## film of Ni₃Sn₄ on ZnTe(001)
DFT-r2SCAN results
interface energy: 0.84 J/m²

## film of Cd on AlSb(001)
DFT-r2SCAN results
interface energy: 0.48 J/m²

## Tb on GaN(0001)
DFT-r2SCAN results
interface energy: -2.64 J/m²

## VGe2 on 3C-SiC(001)
DFT-r2SCAN results
interface energy: 2.16 J/m²

## ScSi on 3C-SiC(110)
DFT-r2SCAN results
interface energy: 2.09 J/m²

## film of ScAs on Ge(110)
DFT-r2SCAN results
interface energy: 0.83 J/m²

## WNi4 on N-terminated diamond(001)
DFT-r2SCAN results
interface energy: 2.46 J/m²

## film of IrO₂ on 4H-SiC(0001̄)
DFT-r2SCAN results
interface energy: -3.69 J/m²

## film of PdIn on InAs(001)
DFT-r2SCAN results
interface energy: 0.77 J/m²

## film of YRh on Ga₂AsSb(001)
DFT-r2SCAN results
interface energy: -0.29 J/m²

## film of YGe on 6H-SiC(0001̄)
DFT-r2SCAN results
interface energy: 1.70 J/m²

## film of PdGa₅ on AlGaSb₂(110)
DFT-r2SCAN results
interface energy: 0.58 J/m²